{"formula": "substitutional F on the N site near the interface of Si₃N₄ on the polar faces of GaN", "case": "6.1 Å into the GaN from its (0001) gallium-face interface with Si₃N₄ (interface 1)", "xc": "HSE", "remark": "one site in one model; a metastable level; this method missed its lab check", "Fermi level position above the GaN VBM where the stable charge state changes between +2 and +1 [eV]": 2.88, "Fermi level position above the GaN VBM where the stable charge state changes between +1 and 0 [eV]": 2.32}
{"formula": "N vacancy near the interface of pseudomorphic Al₀.₅Ga₀.₅N on GaN(0001)", "case": "4.2 Å into the GaN from interface 1 (Ga-face (0001) GaN against Al₀.₅Ga₀.₅N), site bonded to 4 Ga", "xc": "r²SCAN", "remark": "one site in one model; one charge is only metastable; the same calculation in HSE06 missed its lab check", "Fermi level position above the GaN VBM where the stable charge state changes between +3 and +2 [eV]": -0.07, "Fermi level position above the GaN VBM where the stable charge state changes between +3 and +1 [eV]": -0.09, "Fermi level position above the GaN VBM where the stable charge state changes between +2 and +1 [eV]": -0.11, "Fermi level position above the GaN VBM where the stable charge state changes between +1 and 0 [eV]": 2.44, "Fermi level position above the GaN VBM where the stable charge state changes between 0 and -1 [eV]": 2.58}
{"formula": "an N vacancy with added H near the interface of Al2O3 on GaN(0001)", "case": "0.9 Å into the GaN from interface 2, the N face, (000-1), of GaN against Al2O3", "xc": "TASK", "remark": "one site in one model; a metastable level in HSE06; the same calculation in HSE06 missed its lab check", "Fermi level position above the GaN VBM where the stable charge state changes between +1 and 0 [eV]": 1.92}
{"formula": "Ga dangling bond (backed by three N) with Si in place of the Ga near the interface of SiO2 on GaN(1-100)", "case": "0.6 Å from interface 1 on the GaN side", "xc": "TASK", "remark": "one site in one model; the same calculation in HSE06 missed its lab check", "Fermi level position above the GaN VBM where the stable charge state changes between +2 and +1 [eV]": 1.19, "Fermi level position above the GaN VBM where the stable charge state changes between +1 and 0 [eV]": 2.68}
{"formula": "vacant O site near the boundary between Al₂SiO₅ and GaN(0001)", "case": "GaN(0001̄) N-face/amorphous Al₂SiO₅, interface 2, 1.1 Å into the Al₂SiO₅, site with 2 Al + 1 Si nearest neighbours", "xc": "r²SCAN", "remark": "one site in one model; a lower structure may be missing; the same calculation in HSE06 missed its lab check", "Fermi level position above the GaN VBM where the stable charge state changes between +2 and 0 [eV]": 1.85}
{"formula": "an N vacancy with added 2 H near the interface of pseudomorphic Al0.25Ga0.75N on GaN(0001)", "case": "1.6 Å into the GaN from interface 1, the Ga face, (0001), of GaN against Al0.25Ga0.75N", "xc": "TASK", "remark": "one site in one model; a metastable level in HSE06; the same calculation in HSE06 missed its lab check", "Fermi level position above the GaN VBM where the stable charge state changes between +1 and 0 [eV]": 3.09, "Fermi level position above the GaN VBM where the stable charge state changes between 0 and -1 [eV]": 2.74}
{"formula": "vacant O site near the boundary between HfO₂ and GaN(0001)", "case": "HfO₂/GaN interface #1 (Ga-polar, (0001)), 0.8 Å on the amorphous HfO₂ side, bonded to 1Ga+2Hf", "xc": "r²SCAN", "remark": "one site in one model; includes a wider rearrangement of the stack; not converged with the cell's size; a lower structure may be missing; the same calculation in HSE06 missed its lab check", "Fermi level position above the GaN VBM where the stable charge state changes between +2 and 0 [eV]": 1.43}